Calculated properties

## Ga2TeSe, sheet
DFT (LDA) results
average in-plane Young's modulus of the sheet: 67.17 N/m

## thorium nitride iodide, freestanding sheet
DFT (r2SCAN) results
average in-plane Young's modulus of the sheet: 128.4 N/m